DFT results

ZrCrN2 (P-6m2, hexagonal) was studied in SevenNet-0 (machine-learned potential), where its E_f equals -0.70 eV atom⁻¹.
Within DFT-PBEsol, ordered AlP0.6As0.4 (R3m, rhombohedral) is found to have an E_f of -0.51 eV atom⁻¹.
Within rev-vdW-DF2, GaAlBSb3 (Cm, monoclinic) is found to have an E_f of 0.27 eV atom⁻¹.
RbN2 (I4/mmm, tetragonal) was studied in DFT-PBE, where its E_f equals -0.32 eV atom⁻¹.
Within DFT-PBE, NbSe2F (Amm2) (remark: doubtful: it includes the strain energy of another functional's geometry) is found to have an E_f of -1.15 eV atom⁻¹.
ordered Cd0.4Hg0.6Se0.4Te0.6 (Cm, monoclinic) was studied in DFT-r2SCAN, where its E_f equals -0.38 eV atom⁻¹.
Within DFT-PBEsol, AuAgIn3 (C2, monoclinic) is found to have an E_f of -0.06 eV atom⁻¹.
Ca2RuO4 (Cmce, orthorhombic) was studied in DFT-r2SCAN, where its E_f equals -2.41 eV atom⁻¹.
ScInO3 (I4/mcm, tetragonal) was studied in DFT-r2SCAN (remark: doubtful: it includes the strain energy of another functional's geometry), where its E_f equals -2.24 eV atom⁻¹.
Sn3SrNb2O9 (P-3m1, trigonal) was studied in BLYP (remark: doubtful: it includes the strain energy of another functional's geometry), where its E_f equals -2.15 eV atom⁻¹.
ordered Hf0.75Zr0.25Se2 (C2/m, monoclinic) was studied in DFT (LDA), where its E_f equals -1.21 eV atom⁻¹.
Within PET-MAD-S 1.6 (machine-learned potential), 6H-GeC (P63mc) (started as P63mc) (remark: doubtful: it includes the strain energy of another functional's geometry) is found to have an E_f of 0.34 eV atom⁻¹.
HfTi2N3 (C2/m, monoclinic) was studied in SCAN (remark: doubtful: it includes the strain energy of another functional's geometry), where its E_f equals -1.97 eV atom⁻¹.
Within DFT-PBEsol, Ta2MoVC4 (C2/m, monoclinic) is found to have an E_f of -0.43 eV atom⁻¹.
Within DFT (LDA), Ti5SnN6 (C2/m, monoclinic) (remark: doubtful: it includes the strain energy of another functional's geometry) is found to have an E_f of -1.79 eV atom⁻¹.
Within DFT-PBEsol, ZrSi2Ge3 (I-4m2) is found to have an E_f of 0.25 eV atom⁻¹.